When Rb2NaCrCl6 in Fm-3m is calculated with r²SCAN+U+rVV10, the mass density is 3.00 g/cm^3 and the energy above the convex hull of competing phases is -9 meV per atom.
When trigonal CuGeI3 in P3m1 is calculated with r²SCAN+D4, the theoretical offset of the lowest direct gap above the band gap Eg in a free-standing single layer is 0.00 eV, the monolayer ionization potential is 4.66 eV, the vacuum-level shift from one side of a freestanding layer to the other is 1.08 eV, the theoretical band gap increase from bulk to freestanding monolayer is -0.24 eV and the areal magnetization of an isolated monolayer is 0 μB per nm².